First-principles data

PET-OMat-S (machine-learned potential) gives AlMn<sub>2</sub>Pt<sub>3</sub> (P4mm) an atomic volume of 15.2 Å3/atom.

PET-OMAD-S (machine-learned potential) gives Cu<sub>2</sub>Mo<sub>2</sub>Nb<sub>3</sub> (R3m) an atomic volume of 15.6 Å3/atom.

SOGGA gives Al<sub>2</sub>BiSb (R-3m) an atomic volume of 23.9 Å3/atom.

r2SCAN+D3(BJ) gives NbSn2Se6 (C2/m) (at 1 GPa) an atomic volume of 24.6 Å3/atom.